Calculated properties

Calculations on SnAuBa [Cmcm, no. 63] with DFT-PBEsol yield a density of electronic states g(E) within roughly 0.4 eV on either side of the Fermi level of 0.806 states/eV per atom.

With hybrid DFT (HSE06), we obtain for SnGaAg<sub>2</sub>Sr [Imm2, no. 44] a density of electronic states g(E) within roughly 0.2 eV on either side of the Fermi level of 0.408 states/eV per atom.